DFT results

HISS predicts that a V_As defect in the vicinity of the interface between Al2O3 and the Ga-terminated (001) surface of GaAs (d = 4.7 Å from interface 1 on the GaAs side, upper GaAs (001) face with cation termination contacting Al2O3, 4×Ga coordination) (remark: one site in one model; the same calculation in HSE06 missed its lab check) has a thermodynamic charge-state transition energy (+1/-1) from the valence band top of GaAs of 0.95 eV.
HSE06 predicts that a •As≡Ga3 dangling bond with an added H, near the interface of HfO2 on GaAs(110) (interface 2: lower (110) face of GaAs abutting HfO2, 1.1 Å into GaAs) (remark: one site in one model; one charge is only metastable; a lower structure may be missing; the passivant doesn't stay bonded at the defect; the defect moves or rebonds away from this site; its depth differs with its charge; this method missed its lab check) has a thermodynamic charge-state transition energy (0/-1) from the valence band top of GaAs of 1.58 eV.
HISS gives an As vacancy near the interface of pseudomorphic In0.5Ga0.5P on GaAs(001) (2.1 Å into the GaAs from interface 1, at a site bonded to 4 Ga) (remark: one site in one model; a metastable level in HSE06; the same calculation in HSE06 missed its lab check) a thermodynamic charge-state transition energy (+3/+2) from the valence band top of GaAs of 0.24 eV, a thermodynamic charge-state transition energy (+2/+1) from the valence band top of GaAs of 0.06 eV, a thermodynamic charge-state transition energy (+1/0) from the valence band top of GaAs of 1.00 eV and a thermodynamic charge-state transition energy (0/-1) from the valence band top of GaAs of 1.02 eV.